| Compound | Space group | System | Functional | Result |
|---|---|---|---|---|
| Pb3SnSe3Te | R3m | - | GFN1-xTB (tight binding) | lowest zone-centre optic mode frequency (negative when imaginary) 34.32 1/cm |
| AgScSe₂ | P3m1 | - | SevenNet-0 (machine-learned potential) | lowest zone-centre optic mode frequency (negative when imaginary) 44.42 1/cm |
| SnGeP₂ | I-42d | - | DFT-LDA | lowest zone-centre optic mode frequency (negative when imaginary) 61.54 1/cm |
| Rb₂SeI₄ | I4/mmm | in the K₂SeI₄ lattice | SevenNet-0 (machine-learned potential) | lowest zone-centre optic mode frequency (negative when imaginary) 20.33 1/cm |
| Ni₃Ta₈C | P422 | in the Ta₈Si₃C lattice | DFT (PBEsol) | lowest zone-centre optic mode frequency (negative when imaginary) -196.2 1/cm |
| ZrPtS3Te | P3m1 | - | r2SCAN+rVV10 | lowest zone-centre optic mode frequency (negative when imaginary) 24.57 1/cm |
| AlPd | Pmmn | in the NiAl lattice | DFT (PBEsol) | lowest zone-centre optic mode frequency (negative when imaginary) 115.1 1/cm |
| PbSn₄Se₅ | I4/m | - | DFT (PBEsol) | lowest zone-centre optic mode frequency (negative when imaginary) 15.85 1/cm |
| CuIrZr₄ | Cmmm | - | hybrid DFT (HSE06) | lowest zone-centre optic mode frequency (negative when imaginary) 74.93 1/cm |
| NaPS | P2₁/m | - | DFT-LDA | lowest zone-centre optic mode frequency (negative when imaginary) -122.0 1/cm |
| PtIrGe | F-43m | - | hybrid DFT (HSE06) | lowest zone-centre optic mode frequency (negative when imaginary) 174.6 1/cm |
| CrIr3 | Pm-3m | +3% uniaxial strain along [111], other dimensions held | MACE-MPA-0 (machine-learned potential) | lowest zone-centre optic mode frequency (negative when imaginary) 83.42 1/cm |
| IrSiGe | Pmn21 | - | DFT (PBEsol) | lowest zone-centre optic mode frequency (negative when imaginary) 59.90 1/cm |
| NiLa₂Te | R-3m | in the La₂PtTe lattice | DFT (PBEsol) | lowest zone-centre optic mode frequency (negative when imaginary) 60.48 1/cm |
| Tl₂Mg₆N | Fm-3m | - | DFT (r2SCAN) | lowest zone-centre optic mode frequency (negative when imaginary) 64.85 1/cm |
| Cd₄S₂SeTe | R3m | -0.75% strain applied along the [1-100] axis | Stillinger-Weber (force field) | lowest zone-centre optic mode frequency (negative when imaginary) 47.15 1/cm |
| NiRuSc₂ | Fm-3m | - | vdW-DF-C09 | lowest zone-centre optic mode frequency (negative when imaginary) 174.1 1/cm |
| Nb4AsP3 | C2 | -0.75% biaxial strain in the (001) plane | PET-OMat-S (machine-learned potential) | lowest zone-centre optic mode frequency (negative when imaginary) 145.1 1/cm |
| Pd₅FeCo₂ | I4/mmm | - | DFT (PBEsol) | lowest zone-centre optic mode frequency (negative when imaginary) 108.3 1/cm |
| InLiRb₂Br₂Cl₄ | P-1 | - | DFT (r2SCAN) | lowest zone-centre optic mode frequency (negative when imaginary) 18.08 1/cm; mean electronic dielectric constant ε∞ 2.791; polarization-averaged long-wavelength refractive index 1.671 |
| Al₃GaAs₃Sb | Cm | under biaxial strain of -1% in the (100) plane | DFT (PBEsol) | lowest zone-centre optic mode frequency (negative when imaginary) 52.16 1/cm |
| In₄RbI₅ | I4/m | under biaxial strain of +1.5% in the (001) plane | PBE0+SOC | lowest zone-centre optic mode frequency (negative when imaginary) 18.88 1/cm |
| In₄Zn₄Sr₃Ba | Pm | - | DFT (PBEsol) | lowest zone-centre optic mode frequency (negative when imaginary) 49.35 1/cm |
| TaScCa₂O₆ | P4/mmm | - | SevenNet-0 (machine-learned potential) | lowest zone-centre optic mode frequency (negative when imaginary) -223.6 1/cm |